Simulation summary

## L10 NiPt
RPBE results
volume: 13.7 Å³ per atom

## SiGeO4 (space group Cmmm), -1.5% uniaxial strain along [001]
GGA-PBE results
static dielectric constant: 13.7